Calculated properties

substitutional N at the O site in a-InGaZnO with In:Ga:Zn = 5:1:3, mean value over the sites
functional: HISS
remark: a learned potential made the glass; not checked against measurements, and a related check on crystals missed; a single hole may be bound too weakly
effective electron–electron correlation energy U: 0.15 eV

4H-SiC, Ge substitutional on C (Ge_C), 4H phase, h site of the C sublattice, +2 charge state, spin moment 2 μ_B, excluding scattering by free carriers, isotropic average
functional: HSE06 (partly with r2SCAN force constants) + T-matrix and Boltzmann transport
remark: the same calculation in r2SCAN missed its lab check on dopants that give free carriers; the defect's scattering is probably a little low; leaves out scattering by the defect's spin or reorientation; rough, as its electronic state depends on the k-points; the force constants are rough
lattice contribution to the thermal conductivity at 300 K with 1 × 10¹⁷ defects per cm³: 458 W m-1 K-1
κ_ph (T = 300 K, n_def = 1 × 10¹⁸ cm⁻³): 392 W m-1 K-1
κ_ph (T = 300 K, n_def = 1 × 10¹⁹ cm⁻³): 229 W m-1 K-1
lattice thermal conductivity at 300 K for a defect concentration of 1 × 10²⁰ cm⁻³: 76.2 W m-1 K-1